[DFT-PBEsol] KAuS2 [Cmcm]: enthalpy of formation = -0.57 eV/atom
[PET-OMAD-S (machine-learned potential)] ordered Mo0.5W0.5SiC2 [P3m1]: enthalpy of formation = 0.19 eV/atom
[DFT (LDA)] Ca2Hf2Ni11Pd [I4/mmm] (remark: doubtful: it includes the strain energy of another functional's geometry): enthalpy of formation = -0.18 eV/atom
[PBEsol+D3(BJ)] LiCdSeH [R-3m]: enthalpy of formation = -0.47 eV/atom
[DFT (LDA)] BaWAs3 [C2/m] (remark: doubtful: it includes the strain energy of another functional's geometry): enthalpy of formation = -0.24 eV/atom
[DFT-r2SCAN] NiCo6Ag [P4/mmm]: enthalpy of formation = 0.16 eV/atom
[PET-OMat-S (machine-learned potential)] CoInNi4 [Pm]: enthalpy of formation = 0.10 eV/atom
[rev-vdW-DF2] Zr2Sn3S4Se6 [P3m1]: enthalpy of formation = -0.84 eV/atom